Simulation summary

Compound	Space group	Case	Functional	Specific surface energy [J/m^2]
Zn2Ni3SbO8(01-15) surface	C2/m, monoclinic	-	r2SCAN	1.50
Sc8Ti9TaB36	R-3m	(10-11) surface	r2SCAN	3.48
Ni15BeSi24(10-12) surface	P3m1, trigonal	spin-restricted	r2SCAN	1.75
Sc2CoSn6(0 1 0) surface	Cmmm, orthorhombic	spin-restricted	r2SCAN	0.82
ZnSiBiSb	R3m	(0001) surface	PBEsol	0.29
Pd2Sb(1 5 0) surface	Cmc2_1, orthorhombic	-	r2SCAN	0.95
Cs(NO3)2	C2/c	(11-1) surface	r2SCAN	0.11
NaMg4(AsO4)3(1 0 2) surface	I-42d, tetragonal	-	r2SCAN+rVV10	1.49
Cd3UO6(1 1 -1) surface	P2_1/c, monoclinic	-	r2SCAN	0.94
KNaTeO3	P-3	(11-22) surface	r2SCAN	0.27
cubic BaNbO3(2 1 1) surface	-	-	r2SCAN+rVV10	1.75
NbPd6Al(1 1 1) surface	P4/mmm, tetragonal	-	r2SCAN	1.91
CaLaCu4(0 0 1) surface	Immm, orthorhombic	-	r2SCAN	1.08
Nb3P(1 0 0) surface	P4_2/n, tetragonal	-	r2SCAN	2.46
Ba3Lu4O9(10-17) surface	R32, rhombohedral	-	r2SCAN	1.09
MoGe2(22-43) surface	P6_222, hexagonal	-	r2SCAN	1.37
Hf8C3N2(2 2 1) surface	C2/m, monoclinic	-	r2SCAN	1.95
A15 V3Pd(3 1 0) surface	-	-	r2SCAN	2.55
Ag2Ga2SeS3(1 1 0) surface	C2, monoclinic	-	r2SCAN	0.43
Pd2Ge	I4/mmm	(001) surface	r2SCAN	1.23
ThFe3Al2(11-20) surface	P6/mmm, hexagonal	-	r2SCAN	1.79
Sc5Pb3(0001) surface	P6_3/mcm, hexagonal	-	r2SCAN	1.05
Li3Sr2Ge5(0 1 0) surface	Ibam, orthorhombic	-	r2SCAN	0.71
Co2Ge	Pnma	(100) surface	RPBE	1.38
Pd3Ge(1 0 0) surface	I4/mcm, tetragonal	-	RPBE	1.08
Pd4GeAs3(0 1 1) surface	Pm, monoclinic	-	r2SCAN	0.61
Cu3Au4(1 0 5) surface	I4/mmm, tetragonal	-	r2SCAN	1.14
Hf5Se4(2 1 0) surface	I4/m, tetragonal	-	r2SCAN	0.84
Mn2Ni5Ge(1 0 0) surface	P4/mmm, tetragonal	-	r2SCAN	2.03
AgCd2AlTe4(1 0 2) surface	I-42m, tetragonal	-	r2SCAN	0.31
DyScTe(1 1 1) surface	P4/nmm, tetragonal	-	r2SCAN	0.93
CdBeSe2(1 1 0) surface	Pna2_1, orthorhombic	-	r2SCAN	0.38